Computed values

| Formula | Symmetry | System | Functional | Remark | Result | experiment |
|---|---|---|---|---|---|---|
| Sr4Ti4O11 | Pmm2 | P substituting for O (site 1 of 5), 1 in 22 | HSE06 | - | density of states within about 0.4 eV of the Fermi level 0.099 states/eV per atom; spin polarisation near the Fermi level 88.52 %; net spin moment of the cell 3 μB; largest spin moment on one atom 0.575 μB | - |
| ZrP₂O₆F₂ | P-3m1 | - | r2SCAN+D3(BJ)-ATM | - | energy of formation -3.0 eV per atom | - |
| CaRuFeSi₂ | I-4m2 | - | HSE06 | - | density of states within about 0.4 eV of the Fermi level 0.414 states/eV per atom | - |
| Cd₂HgSeTe₂ | Cm | (010) surface, 9.0 Å thick film | LDA | - | electron affinity 4.5 eV | - |
| FeNb₂S₆ | - | substitutional phosphorus impurity at the sulfur site (site 1 of 3) in a sheet, substitution level 1/18 | PBEsol | - | work function 5.7 eV | - |
| MoNb₂W₅ | Cmcm | - | SOGGA | - | calculated band gap 0.0 eV | - |
| Na | Im-3m | Zr substituting for Na, 1 in 32 | r2SCAN+SOC | doubtful: the k-mesh, or the interpolation on it, may be too coarse | density of states within about 0.4 eV of the Fermi level 0.643 states/eV per atom | - |
| SnS₂ | I-42d | (110) surface, 6.1 Å thick film | sX-LDA | - | calculated band gap 1.7 eV | bulk SnS2 (P-3m1): band gap = 2.17 eV |
| Y₃AgZn₂ | P4/mmm | (101) surface, 13.4 Å thick film | PBEsol | - | surface energy 1.4 J/m² | - |
| Zr3Co2PdAl3 | P-62m | (10-10) surface, 6.0 Å film | HSE06 | doubtful: it includes the strain energy of another functional's geometry | surface energy 2.2 J/m² | - |
| La₃Sb | Pm-3m | (111) surface, 8.5 Å thick film | r2SCAN | - | density of states within about 0.2 eV of the Fermi level 1.389 states/eV per atom | - |
| Mg₄In₄Sn | I4/mmm | (001) surface, 6.6 Å thick film | HSE06 | - | calculated band gap 0.0 eV | - |
| LaTlI | P-3m1 | sheet, 1 layer | LDA | - | calculated smallest direct gap 0.855 eV | - |
| Ca2Pd4InSn | P-3m1 | neutral Ca-on-Sn antisite, 32-atom cell | r2SCAN | - | mean outward shift of the defect site's first shell of neighbours 0.116 Å; largest shift of a host atom 0.122 Å | - |
| La₂PdNiCu | P2₁/m | (001) surface, 14.0 Å thick film | HSE06 | doubtful: it includes the strain energy of another functional's geometry | surface energy 1.0 J/m² | - |
| LuBiO4 | C2/c | (010) surface, 16.4 Å film | r2SCAN | - | ionization potential 7.4 eV | - |
| Zr₂V₃Ir | P6₃/mmc | - | HSE06 | doubtful: it includes the strain energy of another functional's geometry | energy of formation -0.5 eV per atom | - |
| InAl₄P₄As | R3m | - | PBEsol | - | hole mass (harmonic mean over directions) 0.331 m_e; shear modulus (Hill average) 41.12 GPa; Young's modulus (Hill average) 105.2 GPa; elastic constant C11 141.9 GPa; elastic constant C12 51.95 GPa | - |
| TiPt2 | - | (010) film, about 8 Å thick | r2SCAN | - | density of states within about 0.2 eV of the Fermi level 1.029 states/eV per atom | - |
| NbCo₂Sn | Pmma | neutral tin vacancy (14-fold site), 32-atom supercell, referenced to the pure elements | r2SCAN | doubtful | defect formation energy 2.1 eV | - |
| MgCd₂Hg₂S₅ | Imm2 | - | r2SCAN | - | calculated widest gap near the Fermi level 0.969 eV; calculated gap between filled and empty levels 0.969 eV | - |
| PbTiO₃ | C2/m | (010) surface, 3.8 Å thick film | HSE06 | - | calculated smallest direct gap 4.464 eV | - |
| Ca₆NiRhCu₂ | Pm | - | MS-PBEl | - | density of states within about 0.4 eV of the Fermi level 0.477 states/eV per atom | - |
| Ba₄P₂O | Cmce | (110) surface, 6.5 Å thick film | PBEsol | - | electron affinity 1.7 eV | - |